GdIrIn (P31m), Rh substituting for Ir (next to 6 Gd and 3 In), 1 in 9
functional: DFT (PBEsol)
lattice parameter a: 7.433 Å
c-axis length: 3.945 Å
average bond length at the dopant site (9 nearest neighbors): 2.940 Å
relative variation of the volume per atom: 0.002 %

ordered TaW₀.₅Mo₀.₅Se₄ (P-6m2, No. 187)
functional: r2SCAN+D3(BJ)
lattice parameter a: 3.375 Å
c-axis length: 25.93 Å

V₆MnIn (Pm-3, No. 200)
functional: r2SCAN meta-GGA
lattice parameter a: 4.783 Å

ZnSn3Te4 (P4/mmm)
functional: r2SCAN meta-GGA
lattice parameter a: 4.420 Å
c-axis length: 12.35 Å
density: 6.416 g/cm3
average nearest-neighbor distance ⟨d_NN⟩: 2.999 Å
average bond length from Zn to its 6 closest atoms: 3.055 Å

cadmium hexafluorozirconate (CdZrF₆) (Fm-3m, No. 225)
functional: HSE06 hybrid DFT
lattice parameter a: 8.481 Å
density: 3.458 g/cm3
average nearest-neighbor distance ⟨d_NN⟩: 2.036 Å
closest atom–atom distance: 2.008 Å

Ta₄GaC₃ (P6₃/mmc, No. 194), N substituting for C (N_C) (site 1 of 2), 16.7% N doping
functional: r2SCAN meta-GGA
lattice parameter a: 3.140 Å
c-axis length: 23.73 Å
average bond length at the dopant site (6 nearest neighbors): 2.279 Å
relative variation of the volume per atom: -0.158 %

rock-salt hafnium nitride, Al substituting for Hf (Al_Hf), 1 of 16 replaced
functional: DFT (PBEsol)
lattice parameter a: 4.471 Å
average bond length at the dopant site (6 nearest neighbors): 2.117 Å
relative variation of the volume per atom: -1.303 %

Nb₃Ir (Pm-3n, No. 223), Ge substituting for Ir (Ge_Ir), 1 of 8 replaced
functional: r2SCAN meta-GGA
lattice parameter a: 5.147 Å
average bond length at the dopant site (12 nearest neighbors): 2.863 Å
relative variation of the volume per atom: -0.176 %

Cd₂HgSe₂Te (P3m1, No. 156)
functional: r2SCAN meta-GGA
lattice parameter a: 4.448 Å
c-axis length: 10.87 Å

A15 Ti₃Au, Sc substituting for Au (Sc_Au), 1 of 8 replaced
functional: r2SCAN meta-GGA
lattice parameter a: 5.116 Å
average bond length at the dopant site (12 nearest neighbors): 2.932 Å
relative variation of the volume per atom: 1.700 %

TaPd (P4/nmm), Lu substituting for Pd, 1 in 16
functional: r2SCAN meta-GGA
lattice parameter a: 3.299 Å
c-axis length: 6.132 Å
average bond length at the dopant site (14 nearest neighbors): 3.019 Å
relative variation of the volume per atom: 1.767 %

zirconium monogermanide (ZrGe) (Pnma, No. 62), Hf substituting for Zr (Hf_Zr), 1 of 16 replaced
functional: r2SCAN meta-GGA
lattice parameter a: 7.102 Å
cell length b: 3.907 Å
c-axis length: 5.409 Å
average bond length at the dopant site (7 nearest neighbors): 2.827 Å
relative variation of the volume per atom: -0.227 %

InGa4As5 (Cm)
functional: r2SCAN meta-GGA
lattice parameter a: 7.044 Å
cell length b: 4.067 Å
c-axis length: 16.82 Å

Ba₂Ga₃Al₄Ge (P-4m2, No. 115)
functional: r2SCAN meta-GGA
lattice parameter a: 4.582 Å
c-axis length: 10.83 Å

ordered ZnSn₀.₅Ge₀.₅N₂ (I-4, No. 82), Ga substituting for Ge (Ga_Ge), 1 of 5 replaced
functional: r2SCAN meta-GGA
lattice parameter a: 4.652 Å
c-axis length: 9.193 Å
average bond length at the dopant site (4 nearest neighbors): 1.944 Å
relative variation of the volume per atom: 0.205 %

monocalcium aluminate (CaAl₂O₄) (P2₁/m, No. 11), H substituting for O (H_O) (site 3 of 4), 6.25% H doping
functional: HSE06 hybrid DFT
lattice parameter a: 5.554 Å
cell length b: 3.764 Å
c-axis length: 7.156 Å
average bond length at the dopant site (2 nearest neighbors): 1.886 Å
relative variation of the volume per atom: 1.472 %

InGaSe2 (Pmma), Cd substituting for In, 1 in 8
functional: r2SCAN+D3(BJ)
lattice parameter a: 16.35 Å
cell length b: 3.903 Å
c-axis length: 6.809 Å
average bond length at the dopant site (4 nearest neighbors): 2.633 Å
relative variation of the volume per atom: -0.939 %

Ta2Ni3Zn (P63/mmc)
functional: r2SCAN meta-GGA
lattice parameter a: 4.850 Å
c-axis length: 7.682 Å

ordered In₂SSe₁.₅Te₀.₅, sheet
functional: HSE06 hybrid DFT
lattice parameter a: 3.946 Å
cell length b: 6.988 Å
height difference Δz between the highest and lowest atoms: 6.853 Å

Ti₄Ni₇Ge₆ (Im-3m, No. 229)
functional: r2SCAN meta-GGA
lattice parameter a: 7.663 Å

HfFe₄Pt (F-43m, No. 216), Ta substituting for Hf (Ta_Hf), 1 of 4 replaced
functional: DFT (PBEsol)
lattice parameter a: 6.724 Å
average bond length at the dopant site (16 nearest neighbors): 2.799 Å
relative variation of the volume per atom: -1.232 %

Co₃Ni₃Cu₄ (P3m1, No. 156), Zn substituting for Ni (Zn_Ni) (next to 6 Co and 6 Ni), 11.1% Zn doping
functional: r2SCAN meta-GGA
lattice parameter a: 2.487 Å
c-axis length: 20.55 Å
average bond length at the dopant site (12 nearest neighbors): 2.510 Å
relative variation of the volume per atom: 0.845 %

ZrNb₂VN₄ (Pmm2, No. 25), Sb substituting for Nb (Sb_Nb) (site 1 of 2), 12.5% Sb doping
functional: r2SCAN meta-GGA
lattice parameter a: 2.986 Å
cell length b: 5.544 Å
c-axis length: 5.167 Å
average bond length at the dopant site (6 nearest neighbors): 2.426 Å
relative variation of the volume per atom: 1.744 %

Cu₃SbS₄ (P-43m, No. 215), W substituting for Sb (W_Sb), 1 of 4 replaced
functional: r2SCAN meta-GGA
lattice parameter a: 5.354 Å
average bond length at the dopant site (4 nearest neighbors): 2.243 Å
relative variation of the volume per atom: -1.076 %